When Ti$_{\mathrm{Zr}}$ in monoclinic ZrO$_2$ [P2$_1$/c] (q = +2, S = 1, approximate C1 symmetry) is calculated with r2SCAN on HSE06 geometries (remark: a lower, rearranged state exists), the total oxygen spin population is 2.12 electrons, the total titanium spin population is -0.06 electrons and the total zirconium spin population is -0.06 electrons. We ran HSE06 on Se$_{\mathrm{O}}$ in low quartz (SiO$_2$) (-1 charge state, S = 1/2, symmetry close to C1) (remark: this charge is never the stable one) and found that its total oxygen spin population is 0.27 electrons, its total selenium spin population is 0.23 electrons and its total silicon spin population is 0.50 electrons. When the (V$_{\mathrm{O}}$ + V$_{\mathrm{Zn}}$) complex in zincite (ZnO) (charge q = +2, electron spin 1, symmetry ≈ Cs) is calculated with r2SCAN on HSE06 geometries, the total oxygen spin population is 1.82 electrons and the total zinc spin population is 0.18 electrons. We ran HSE06 on V$_{\mathrm{Ti}}$ in rutile (TiO$_2$) (q = 0, S = 1, approximate C1 symmetry) (remark: the state is in doubt) and found that its total oxygen spin population is 2.00 electrons and its total titanium spin population is 0.00 electrons. We ran r2SCAN on HSE06 geometries on the (V$_{\mathrm{O}}$ + V$_{\mathrm{O}}$) complex in C-type Y$_2$O$_3$ (+1 charge state, S = 1/2, symmetry close to C2) and found that its total oxygen spin population is 0.17 electrons and its total yttrium spin population is 0.83 electrons. When Ti$_{\mathrm{Sn}}$ in rutile SnO$_2$ [P4$_2$/mnm] (+1 charge state, S = 1/2, near-C2v symmetry) is calculated with DD-PBE0 on HSE06 geometries, the total oxygen spin population is 1.04 electrons, the total tin spin population is -0.02 electrons and the total titanium spin population is -0.02 electrons. We ran DD-PBE0 on HSE06 geometries on a vacancy of Si in ZrSiO4 [I41/amd] (charge -1, spin 1/2, about C1 symmetry) (remark: the state is in doubt) and found that its total oxygen spin population is 1.00 electrons, its total silicon spin population is 0.00 electrons and its total zirconium spin population is 0.00 electrons.